Cd(NO3)Cl (space group Pc, monoclinic) was studied in DD-r2SCANH with spin-orbit coupling, where its DD-r²SCANH direct–fundamental gap difference Eg,dir − Eg equals 0.05 eV.

Cs2SnICl3 (space group Aem2, orthorhombic) was studied in DD-r2SCANH with spin-orbit coupling, where its calculated Eg equals 2.84 eV.

MgTi2B2O2 (space group R-3m, rhombohedral) was studied in r2SCAN+rVV10, for the best-conducting or the mean polarisation, where its first plasmon energy Ep (best-conducting or mean polarisation) equals 10.86 eV.

Within r2SCAN with independent particles and G0W0's gap, at long wavelengths, Zr2SnO5 (space group P21/c) (gap: G0W0, wavelength: 589, thickness: 500) is found to have a long-wavelength refractive index (IPA) of 2.26 and a Δn(ω→0) in the IPA of 0.052.

Within r2SCAN, LaLuCd2 (space group Fm-3m, cubic) is found to have a net spin moment of 0.00 μB/atom.

Within r2SCAN+rVV10, AgCrS2 (space group R3m, rhombohedral) is found to have a maximum eigenvalue of the hole effective-mass tensor of 2.54 mₑ, a vertical energy spacing from the valence band edge to the next band below of 0.00 eV, a minimum CB to CB+1 separation ΔE_min around the CBM of 0.41 eV and a minimum splitting between the top two valence bands near the VBM of 0.00 eV.

Within r2SCAN+rVV10, K2BaAu3Sb3 (space group P6_3/mcm, hexagonal) is found to have a ħω_p (largest principal component) of 4.41 eV and a ħω_p,max − ħω_p,min of 3.84 eV.

Within r2SCAN, RbCaI3 (space group Pnma) is found to have an atomic volume of 43.8 A^3/atom.

Within r2SCAN+rVV10, alpha-ThSi2-type CaSi2 is found to have a formation enthalpy of -0.43 eV/atom. Measurements on CaSi2 (C12, R-3m) find a formation enthalpy of -151 kJ/mol (298 K).

AgCrTiS4 (space group P2/m, monoclinic) was studied in HSE06, where its calculated Eg equals 0.65 eV.

ReRuOs2 (space group Pmm2, orthorhombic) (element: Ru) was studied in PBEsol, harmonic, where its 1D u_rms (Ru, 298 K, PBEsol) equals 0.045 Å.

KN3 (space group R-3m, rhombohedral) was studied in r2SCAN, where its formation enthalpy equals -0.13 eV/atom. In experiments on KN3 (I4/mcm), the formation enthalpy is -0.33 kcal/mol, or -0.00358 eV/atom.

CdGe2O5 (space group P-1, triclinic) was studied in r2SCAN, where its electron DOS mass equals 0.27 mₑ, its smallest principal value of the conduction-band effective mass tensor equals 0.25 mₑ, its largest principal value of the conduction-band effective mass tensor equals 0.29 mₑ, its CB to CB+1 separation ΔE at the CBM k-point equals 3.53 eV, its hole density-of-states effective mass equals 7.14 mₑ and its lowest hole effective mass in any crystal direction equals 2.86 mₑ.

Within r2SCAN, of the electrons alone, at long wavelengths, CaPO3F (space group P2_1/m, monoclinic) is found to have an index of refraction (n) of 1.568 and a birefringence of 0.074.

Within r2SCAN+rVV10, B2CN2 (space group Cm) is found to have a calculated Eg of 1.65 eV.

W2ReFe2 (space group R-3m, rhombohedral) was studied in r2SCAN, where its current spin polarization equals -62 %, its minimum plasma frequency over all directions equals 4.26 eV, its ħω_p (largest principal component) equals 4.29 eV, its bulk resistivity times mean free path, ρ0λ equals 14.3 10⁻¹⁶ Ω m², its product of bulk resistivity and mean free path along the most favourable axis equals 13.9 10⁻¹⁶ Ω m² and its ρλ figure of merit along the least favorable axis equals 15.2 10⁻¹⁶ Ω m².

Y3C4H2 (space group Cmmm) was studied in r2SCAN, where its formation enthalpy equals -0.45 eV/atom.

Within HSE06, AgI (space group Pc) is found to have a calculated Eg of 2.02 eV. Experiment gives AgI (wurtzite, P63mc) a band gap of 2.8 eV (300 K).

BaBi4GeI4 (space group P2/m) was studied in r2SCAN+rVV10, where its density ρ equals 6.29 g cm⁻³, its E_hull (compound itself excluded from the hull) equals 162 meV atom⁻¹ and its atomisation energy per atom equals 2.83 eV/atom.

In3SbTe2 (space group P-3m1, trigonal) was studied in r2SCAN+rVV10, where its net spin moment equals 0.00 μB/atom.

Within r2SCAN, C14 MoBe2 (space group P6_3/mmc, hexagonal) is found to have a density ρ of 6.09 g cm⁻³, an E_hull (compound itself excluded from the hull) of -108 meV atom⁻¹, an atomisation energy per atom of 4.74 eV/atom and a total density of states (TDOS) at EF of 0.32 per eV per atom. As measured, it has a density of 6.058 g/cm³ (X-ray density).

Lu3GaZr2F20 (space group C2, monoclinic) was studied in r2SCAN, where its atomic volume equals 14.9 A^3/atom.

Within r2SCAN+rVV10, BaSi7 (space group C2/m) is found to have a signed spin polarisation of the current (majority +, minority −) of 0.0 %, a root-mean-square band velocity at EF of 6.16 10⁵ m/s, a minimum plasma frequency over all directions of 1.84 eV, a bulk resistivity times mean free path, ρ0λ of 22.4 10⁻¹⁶ Ω m², a product of bulk resistivity and mean free path along the most favourable axis of 12.8 10⁻¹⁶ Ω m² and a ρλ figure of merit along the least favorable axis of 70.7 10⁻¹⁶ Ω m².

CsRuHgAs (space group P4/nmm, tetragonal) was studied in PBEsol, where its electrical resistivity of a square nanowire 8 nm wide at 300 K equals 40.2 uOhm cm.

Pb2SnF6 (space group Aem2, orthorhombic) was studied in HSE06, where its calculated Eg equals 4.27 eV.

Within r2SCAN with independent particles and HSE06's gap, Nb2O5 (space group P4_12_12, tetragonal) is found to have an independent-particle electronic dielectric constant of 4.67, an Abbe number Vd of 22.6, a polarization anisotropy of the absorption onset of 0.11 eV and an absorption coefficient at 589 nm of 0.00 per μm.

Within G0W0 with spin-orbit coupling, KAuHg2H2 (space group Immm, orthorhombic) is found to have a calculated Eg of 1.27 eV.

Within r2SCAN, LiSrLaI6 (space group P-31c, trigonal) is found to have a net spin moment of 0.00 μB/atom.

Ba4Sb2O (space group I4mm) was studied in r2SCAN, for one domain at 0 K, where its unsigned longitudinal piezoelectric modulus d in the c direction equals 16.0 pC/N.

Within r2SCAN+rVV10, averaged at 300 K, Na2SrSbH (space group Pmma, orthorhombic) is found to have an average hole effective mass of 0.31 mₑ.

TiMoP4 (space group Cm, monoclinic) was studied in r2SCAN, where its atomic volume equals 15.0 A^3/atom.

KBS2 (space group R-3c) was studied in r2SCAN+rVV10, where its static dielectric constant κ equals 5.9.